Compound, Symmetry, Case, Theory, Result
VCrRh10, "Cm, monoclinic", -, r2SCAN+rVV10, volume 13 Å³/atom
FePd5Au2, "I4/mmm, tetragonal", "Os dopant on a Fe site, site fraction 1/4", r²SCAN, density of states within about 0.4 eV of the Fermi level 0.870 states/eV per atom; spin polarisation near the Fermi level -5.19 %; net spin moment of the cell 1.77 μB; largest spin moment on one atom 3.643 μB